- Ruddlesden-Popper barium orthostannate: r2SCAN0 ΔH$_{f}$ -2.61 eV atom⁻¹
- wurtz-stannite Ag$_{2}$CdSnS$_{4}$, temperature: 600, bands: hse06, doping: 19: Boltzmann transport with scattering in proportion to the density of states (r2SCAN's bands fitted to HSE06's, with spin-orbit coupling) n-type Seebeck coefficient S (10¹⁹ cm⁻³, 600 K, DOS-proportional scattering) -126 uV/K, p-type Seebeck coefficient S (10¹⁹ cm⁻³, 600 K, DOS-proportional scattering) 332 uV/K
- Ag$_{4}$Hg$_{3}$Sn$_{2}$Se$_{9}$ [P1]: HSE06 with spin-orbit coupling where it matters, over all directions CBM effective mass 0.17 m_e
- CuNiSbS$_{3}$ [P2$_{1}$2$_{1}$2$_{1}$]: r²SCAN r2SCAN phonon thermal conductivity in the a direction at 300 K from Boltzmann transport theory 2.33 W m-1 K-1, b-axis κ$_{l}$ at T = 300 K obtained by solving the BTE with the r²SCAN functional 3.85 W m-1 K-1, c-axis lattice thermal conductivity at 300 K from the Boltzmann transport equation with r2SCAN 2.19 W m-1 K-1, phonon mean free path at 50% cumulative lattice thermal conductivity at 300 K (BTE, r2SCAN) 67.6 nm, isotopically pure average lattice thermal conductivity at 300 K (r2SCAN, BTE) 2.82 W m-1 K-1, fractional four-phonon contribution to the inverse lifetime of heat-carrying phonons at 300 K from Boltzmann transport theory at the r2SCAN level 8.7 %
- bismuth scandate [R3c]: a model fitted to full electron-phonon transport (PBEsol, on bands fitted to HSE06's, with spin-orbit coupling) optimized power factor S²σ for electron doping (directional mean, model calibrated on full matrix elements) 5.9 μW/(cm K²)
- K$_{2}$Zn$_{3}$Se$_{4}$ [Ibam]: an independent-particle absorption spectrum (r2SCAN, shifted to HSE06's gap) theoretical energy of the absorption threshold above the fundamental gap 0.11 eV
- Sr2SiO3Cl2 [I4/m]: r²SCAN ΔH$_{f}$ -3.13 eV atom⁻¹
- Li$_{4}$Ca$_{3}$Ge$_{2}$N$_{6}$ [C2/m]: r²SCAN magnetic moment per atom 0.00 μ_B/atom
- TiSn$_{3}$O$_{8}$ [Cmmm]: evGW0 from r2SCAN smallest direct gap from eigenvalue self-consistent GW0 4.62 eV
- Y$_{3}$Ni$_{3}$Sb$_{4}$ [I$\bar{4}$3d]: r2SCAN+rVV10 mass density 7.36 g/cm3, decomposition energy ΔE$_{d}$ (compound minus competing phases) 44 meV/atom, energy of cohesion 4.78 eV atom⁻¹, electronic density of states at the Fermi level N(E$_{F}$) 0.47 per eV per atom
- Sr-åkermanite (Sr2MgSi2O7) [P-421m], (201) surface: r²SCAN specific surface energy 1.21 J/m²
- La3BiO6 [R-3], no spin: r²SCAN ΔH$_{f}$ -3.05 eV atom⁻¹
- MgZr5In3 [P63/mcm]: isotropic Eliashberg theory in r2SCAN superconducting transition temperature from isotropic Eliashberg theory 1.2 K
- Al$_{5}$As$_{3}$Se$_{3}$ [Pmm2]: r²SCAN atomic volume 24.0 Å3/atom
- CaHf2P3 [P-3m1]: r²SCAN atomic volume 19.8 Å3/atom
- Ba$_{3}$Sc(CO$_{3}$)F$_{7}$ [Cmcm]: r²SCAN ΔH$_{f}$ -3.66 eV atom⁻¹